Q: What does HSE06-D3(BJ)//r2SCAN+rVV10 give for the reaction N-H* + B(OEt)3 → N-B(OEt)2* + EtOH (first ligand exchange) on (0001) surface of β-Si3N4 covered with NH2 (6.0 nm⁻²) and NH (6.0 nm⁻²) (1.50 nm² cell) (remark: not checked against measurements)?
A: The adsorption energy before reaction (negative if bound) is -0.78 eV, the reaction energy (from the separated reactants to the separated products) is -0.01 eV, the reaction energy (from the separated reactants to the separated products, at the best site found) is -0.12 eV, the reaction energy (from the separated reactants to the adsorbed products, before desorption) is -0.45 eV and the desorption energy of the gaseous product is 0.44 eV.

Task: estimate the DFT-PBEsol result for the band of the wag of CH2 bonded to Al and C (mixed with the rock of CH3 bonded to C; 2 modes per cell) at the reacting site after the step O-H* + AlEt3 → O-AlEt2* + C2H6 on hydroxylated monoclinic HfO2(-111) with terminal and bridging OH densities of 2.3 and 2.3 nm⁻² respectively (1.3 nm² cell) (remark: such values missed their lab check in r2SCAN+rVV10; the product may have lower forms).
Answer: harmonic wavenumber (intensity-weighted mean) 1165 cm-1

Task: estimate the ωB97X-D3(BJ) result for the gas-phase protolysis WBr5 + H2O2 → W(OOH)Br4 + HBr.
Answer: reaction entropy at 298 K and 1 bar -19.3 J/(mol K) and zero-point contribution to the reaction enthalpy -8.4 kJ/mol

Q: What does PBEsol on r2SCAN geometries give for Mg on Ta's site in TaN [P-6m2] (remark: not checked against measurements)?
A: The solution energy (against bulk Mg and bulk Ta) is 2.48 eV.

Q: What does DFT-r2SCAN give for O interstitial in amorphous In-Ga-Zn-O (In:Ga:Zn = 2:1:2) (at a site where it rests at charge 0 as a peroxide ion, with O bonded to Ga at 1.93 Å, In at 2.32 Å, In at 2.50 Å, and O bonded to Ga at 1.99 Å, Zn at 2.05 Å) (remark: a learned potential made the glass; not checked against measurements, and a related check on crystals missed; a single hole may be bound too weakly; one site in one model; includes a lasting rearrangement of the glass)?
A: The transition level below conduction band (0/-1) is 0.52 eV and the transition level above valence band (0/-1) is 0.63 eV.

Task: estimate the CCSD(T)//ωB97X-D3(BJ) result for the reaction of SiH(CH3)3 with H2 to form SiH2(CH3)2 and CH4 in the gas phase (remark: the same calculation in ωB97M-V missed its lab check on activation energies).
Answer: activation enthalpy at 298 K (from separated reactants, singlet path) 302.3 kJ/mol

Q: What does RPBE give for Ni3Al [Pm-3m] (L12 structure, in shear on (111) along [-1-12], other stresses relaxed) (remark: past the first instability in PBEsol)?
A: The true shear stress (at 17.5% shear strain) is 12.2 GPa, the true shear stress (at 21% shear strain) is 13.8 GPa, the true shear stress (at 24.5% shear strain) is 14.8 GPa, the true shear stress (at 28% shear strain) is 15.3 GPa, the true shear stress (at 31.5% shear strain) is 15.1 GPa and the true shear stress (at 35% shear strain) is 14.1 GPa.

Task: estimate the DFT-r2SCAN result for C substituting for Si at the coincidence interface of tetragonal MoSi2(110) with Ti(0001) (one solute atom per 0.71 nm², matched at 4:9 surface cells, rotated by 0.1°, Ti strained by 2.8% and 2.5%) (remark: this method missed its lab check; an idealized interface, with no sites tried inside the Ti; a lower structure may exist; a lower, rearranged form isn't counted; the conductor would break within itself first).
Answer: Rice-Wang change in the work of separation per solute atom (negative if embrittling) (solute on the MoSi2 fracture surface) 0.79 eV and change in the work of separation per area (solute on the MoSi2 fracture surface) 0.18 J/m²

Q: What does RPBE//r2SCAN+rVV10 give for the reaction F* + H* → HF(g) (recombinative desorption) at two neighbouring top atoms (Si-F and Si-H) on otherwise H-covered 4H-SiC(0001) (0.98 nm² cell) (remark: not checked against measurements)?
A: The reaction energy (to the separated products) is 3.99 eV.

Task: estimate the r2SCAN+rVV10//rev-vdW-DF2 result for the reaction Mo(CH2CHCH2)Cp(CO)2* + O* → Mo(CH2CHCH2)(CO)2* + cyclo[CH(O)CHCHCHCH]* on Mo(110) precovered with 9.1 O per nm² (1.75 nm² cell) (remark: the same calculation in rev-vdW-DF2 missed its lab check on clean surfaces' barriers; the layer rearranges into a higher form than its reference, and a lower one may exist; the clean surface's value is doubtful; the barrier may be too low, as DFT didn't follow the whole path; only an estimate, as no saddle converged; the clean surface's cell may differ in width; it binds differently on the clean surface).
Answer: energy of the transition state less that on the clean surface, both relative to the gas 2.69 eV

Task: estimate the DFT-PBEsol result for zinc blende Al0.67Sc0.33N with Ca on 2.08% of the cation sites and Ti on 2.08% of the cation sites (stress-free, one quasi-random Al30Sc16TiCaN48 cell) (remark: not checked against measurements).
Answer: energy relative to the wurtzite phase 114.3 meV per formula unit

Task: estimate the HISS result for the O_{N}–H_{i} complex in wurtzite aluminum nitride [P63mc] (net spin 1 μB at charge +1 and 0 μB at charge 0) (remark: one charge is never the lowest (negative U); such values missed their lab check).
Answer: emission width at 0 K (electron capture at charge +1) 0.88 eV

Q: What does ωB97M-V/C-PCM//B3LYP-D4 give for the aqueous cleavage of the Si-C bond of Si(CH3)(OH)2-CH3 (a cluster model of a low-k organosilicate) by acid hydrolysis with H3O⁺ (3 further explicit waters, etchant at 1 mol/L, dissociative path) (remark: this method missed its lab check; no saddle was found, so a constrained structure stands in for it; probably too high, as the hydronium must stay beside the bond)?
A: The Gibbs energy of the second transition state relative to the separated reactants (Si-O forms, 25 °C) is 106.2 kJ/mol.

Q: What does r2SCAN+rVV10 give for (111)-oriented polar orthorhombic HfO2 (space group Pca2_1) between short-circuited (0001)-oriented ruthenium electrodes (8 cation planes thick, hcp Ru strained to fit the film, abrupt single-domain model, polarization counted from cubic fluorite) (remark: not checked against measurements)?
A: The out-of-plane polarization in the film's middle as a share of the bulk's is 106 %.

Q: What does r2SCAN on HSE06 geometries give for the Ti_{Hf}–H_{i} complex in hafnium orthosilicate (HfSiO4) [I41/amd] (charge 0, spin 1/2, about C1 symmetry, nucleus: H with 1 O at 0.98 Å, part of the defect, 2.42 Å from the atom with the most spin)?
A: The isotropic ¹H hyperfine coupling a is 1.97 MHz, the axial ¹H hyperfine coupling b (A∥ = a + 2b) is 5.99 MHz and the net spin on the atom (in its Voronoi cell) is 0.009 electrons.

Task: estimate the HSE06+D3(BJ) result for a V_S–F complex near the a-HfO2/1L-WS2 interface (1.5 Å into the monolayer WS2 from interface 1) (remark: one site in one model; a metastable level; this method missed its lab check).
Answer: transition level above valence band of monolayer WS2 (0/-1) 1.80 eV